Computed values

Calculations on NbTa₅C₃ (space group #156) with r2SCAN meta-GGA yield a phonon-limited resistivity at 300 K of 15.7 μΩ cm.
Calculations on BeRbP (space group #194) with TPSS yield a hole mass (harmonic mean over directions) of 0.421 m_e.